| Compound | Case | Theory | Magnetic moment of the Co solute [μB] |
|---|---|---|---|
| Ru-site Co in the Σ5 (210)/[001] symmetric tilt GB of RuAl with the CsCl structure | solute coverage 2.51 atoms/nm² | GGA-PBEsol | 1.49 |